DFT results

Crystal; System; Method; Remark; Result
gaseous SbO2(OH)⁻; doublet, anion of: hydroxodioxoantimony; ωB97X-D3(BJ); -; "shortest center-to-ligand Sb-O distance 1.850 Å; center-to-ligand d_max(Sb–O) 2.005 Å; smallest O–Sb–O bond angle 99 degrees; widest O–Sb–O angle 121 degrees"
isolated neutral Br–Tc atom pair; pair energy minus the sum of the isolated-atom energies, lowest state found; scalar-relativistic PBE0; not checked against measurements; "interaction energy at a separation of 0.7 Å 715.3 eV; interaction energy at a separation of 0.8 Å 445.1 eV; interaction energy at a separation of 0.9 Å 283.2 eV; interaction energy at a separation of 1 Å 180.5 eV; interaction energy at a separation of 1.1 Å 115.0 eV; interaction energy at a separation of 1.2 Å 73.08 eV"
the gas-phase oxidative addition Ir(acac) + HI → IrH(acac)I; acac: acetylacetonate; collision theory for hard spheres 5 Å across; "not checked against measurements; no saddle was found, and the real rate may be far lower; may be far slower at low pressure"; "decadic logarithm of an upper limit on the reaction rate constant in cm³ per molecule per second at 100 °C in the high-pressure limit -9.6; decadic logarithm of an upper limit on the reaction rate constant in cm³ per molecule per second at 200 °C in the high-pressure limit -9.6; decadic logarithm of an upper limit on the reaction rate constant in cm³ per molecule per second at 300 °C in the high-pressure limit -9.5; decadic logarithm of an upper limit on the reaction rate constant in cm³ per molecule per second at 400 °C in the high-pressure limit -9.5"
clean (110) surface of molybdenum; reaction Mo(NtBu)2(NMe2)2 → Mo(NtBu)2(NMe2)* + NMe2* (Mo(NtBu)2(NMe2)2 = bis(tert-butylimido)bis(dimethylamido)molybdenum), 1.54 nm² periodic slab, gas held at 10 Pa; transition-state theory on r2SCAN+rVV10; "this method missed its lab check on sticking probabilities; with estimated vibrations"; "base-10 logarithm of the Arrhenius A factor for reaction from the adsorbed precursor state in s⁻¹ at 250 °C 12.7; base-10 logarithm of the unimolecular rate constant from the adsorbed state in s⁻¹ at 250 °C 7.0"
2H-MoTe2 (P63/mmc) with a substitutional As_Te density of 5.4×10²⁰ cm⁻³ (2.08% of the Te sublattice); bulk layered crystal, periodic array of neutral dopants, at the undoped r2SCAN+rVV10 lattice, site symmetry 3m; r2SCAN+rVV10; not checked against measurements; "mean radius R1 of the first coordination shell of As 2.536 Å; off-centre displacement of arsenic 0.20 Å; average first-nearest-neighbor (1NN) distance at the host site prior to substitution 2.722 Å"
HBr adsorbed on bare amorphous InGaZnO4; coverage 0.86 per nm², reacted: split into Br (on Zn) and H (on O), 1 Br-H bond opened; HSE06-D3//r2SCAN+rVV10; "not checked against measurements; one small patch, and a learned potential made the glass"; energy of reactive adsorption from the gas phase, negative for exothermic adsorption -2.88 eV
amorphous In-Ga-Zn-O (In:Ga:Zn = 1:2:1); mean spectrum of 8 random O atoms, defect-free, melt-quenched sample 3, broadened by 1 eV, energy scale aligned to the experimental peak of ZnO; LAK with a full core hole on r2SCAN geometries; "not checked against measurements; a learned potential made the glass"; "X-ray absorption cross-section σ at O K-edge peak 1 of 2 1.03 Mb; cross section at the 2nd of 2 maxima in the O K-edge NEXAFS 0.72 Mb"
electron-impact ion-pair formation from gas-phase MoO2Cl2(OH2) giving MoO2Cl(OH2)⁺ and Cl⁻; -; PBE0-D3(BJ)//ωB97X-D3(BJ); not checked against measurements; thermochemical threshold at 0 K 7.76 eV
amorphous Al2O3 with 7.2 OH/nm²; "reaction [C4H10O3Si]H* + MoO2Cl2 → [C4H10O3Si]MoO2Cl* + HCl at a full inhibitor layer of butyltrihydroxysilane (bound by Si(nBu)(OH)3 + OH* → SiC4H11O3* + H2O; 3.6 per nm²), less one molecule per cell,, 1.11 nm² of surface per supercell"; r2SCAN+rVV10; "an unconfirmed saddle; one patch of a glass that a learned potential made; the reference layer relaxed to a lower form; the slab has a lower form"; "r‡(H–Cl) for the reacting atoms 1.50 Å; r‡(Mo–O) for the reacting atoms 2.02 Å; r‡(O–H) for the reacting atoms 1.27 Å; r‡(Mo–Cl) for the reacting atoms 2.91 Å"
bare monoclinic HfO2(-111); "C atom (bonded to 3 H and In; C-In 2.16 Å) of intact adsorbed InMe3, coverage 0.76 per nm²"; r2SCAN ΔSCF on r2SCAN+rVV10 geometries; not checked against measurements; "C 1s XPS chemical shift vs. gas-phase In(CH3)3 (C bonded to 3 H and In) -0.76 eV; initial-state part of the C 1s shift (relative to C bonded to 3 H and In in gaseous InMe3) 0.13 eV; final-state (screening) part of the C 1s shift (relative to C bonded to 3 H and In in gaseous InMe3) -0.89 eV"
amorphous Si3N4 slab terminated by NH2 (4.3 nm⁻²) and NH (4.3 nm⁻²); Sn atom (bonded to 4 N, and to N of the surface) of intact adsorbed Sn(NMe2)4, at a coverage of 0.86/nm²; r2SCAN ΔSCF on r2SCAN+rVV10 geometries; "its lab check passed, but had no case like this; one small patch, and a learned potential made the glass; the surface is metastable, as it has a lower form; partly dissociated, with a bond stretched by over 18%; its calibration, in a metal, may not carry over; a bond of the surface opens; less sure, as electrons probably drifted into a level that the hole pulls down"; Sn 3d5/2 XPS binding energy referred to the vacuum level of the surface before adsorption and calibrated to a single measured peak 490.98 eV
gas-phase dissociation MoH2Cl4⁺ (in loosely held pieces) → MoHCl4⁺ (rearranged) + H; -; ωB97M-V//ωB97X-D3(BJ); not checked against measurements; dissociation energy at 0 K 2.27 eV
clean (100) face of TiN versus amorphous Si3N4 carrying 4.3 NH2 and 4.3 NH groups per square nanometer; initial uptake of tricarbonyl(1,3-cyclohexadiene)ruthenium with no inhibitor, precursor supplied at 10 Pa; transition-state theory on optB88-vdW//r2SCAN+rVV10 (no better than guessing on published processes); "r2SCAN+rVV10 missed its lab check on sticking probabilities; first steps on ideal surfaces, not a film's selectivity; one patch of a glass that a learned potential made; the limits are for a further step that takes 1 s or no time; the slab has a lower form; this approach missed its lab check on selectivity; uptake on TiN(100) may be too high"; "lower limit of the base-10 logarithm of the rate of uptake on TiN(100) relative to that on Si3N4 at 150 °C 10.3; lower limit of the base-10 logarithm of the rate of uptake on TiN(100) relative to that on Si3N4 at 250 °C 8.1; lower limit of the base-10 logarithm of the rate of uptake on TiN(100) relative to that on Si3N4 at 350 °C 6.6; upper bound on log10(r_TiN(100)/r_Si3N4) at 150 °C 13.2; upper bound on log10(r_TiN(100)/r_Si3N4) at 250 °C 11.3; upper bound on log10(r_TiN(100)/r_Si3N4) at 350 °C 9.5"
transformation of Ge(OH)3(OGe(OH)3) into Ge(OH)3(OC(O)(CH3)) by aqueous CH3COOH with release of Ge(OH)4; 1 molar in pure water, molecules treated as undissociated, explicit solvent omitted; DLPNO-CCSD(T)/CBS//B3LYP-D4 plus ωB97M-V/SMD solvation; checked against only a few measurements; Gibbs free energy of reaction at 25 °C 6.4 kJ mol⁻¹
CH2NH2* → CH2* + NH2* on Al/Rh-terminated RhAl(110); -; RPBE//rev-vdW-DF2; -; Ea from the adsorbed reactant 1.23 eV
O-site F dopant in amorphous InGaZnO (In/Ga/Zn = 2/3/1); EF = E_CBM, μ referenced to ½F2 and ½O2; DD-PBE0; "a learned potential made the glass; not checked against measurements"; σ of the defect formation energy E^f over all sampled sites for q = +1 0.47 eV